* ferroelectric orthorhombic HfO2, titanium substitutional on hafnium adjacent to an aluminum substitutional on hafnium, charge 0, spin 1/2, about C1 symmetry, nucleus: Ti with 7 O at 1.84 to 2.70 Å, part of the defect, 2.7 Å from the atom with the most spin: PBEsol on HSE06 geometries (remark: a lower, rearranged state exists; the electron may be partly the host's own) spin-up minus spin-down electron count in the atom's Voronoi cell -0.004 electrons
* 4H-SiC, carbon interstitial adjacent to a gallium substitutional on silicon, 4H polytype, charge 0, spin 1/2, on the quasi-cubic site of Si, about Cs symmetry, nucleus: Si with 5 C at 1.84 to 1.98 Å, 1.97 Å from the atom with the most spin: DFT-HSE06 spin-up minus spin-down electron count in the atom's Voronoi cell 0.046 electrons, Ns↑ − Ns↓ in the atom's PAW sphere -0.004 electrons, PAW-sphere p spin population of the atom -0.007 electrons, d-orbital spin population in the atom's PAW sphere 0.032 electrons